{"compound": "Ge2Pb9C5", "space_group": "R3m", "method": "PET-OMAD-S (machine-learned potential)", "formation energy per atom [eV per atom]": 1.0}
{"compound": "hexagonal KAt", "space_group": "P63/mmc, No. 194", "method": "PET-MAD-S 1.6 (machine-learned potential)", "formation energy per atom [eV per atom]": -1.5}
{"compound": "Pb2HfNbO6", "space_group": "Fm-3m", "method": "hybrid DFT (HSE06)", "remark": "doubtful: it includes the strain energy of another functional's geometry", "formation energy per atom [eV per atom]": -2.2}
{"compound": "rhombohedral InBiS2", "space_group": "R-3m, No. 166", "method": "r²SCAN+D3(BJ)", "remark": "doubtful: it includes the strain energy of another functional's geometry", "formation energy per atom [eV per atom]": -0.6}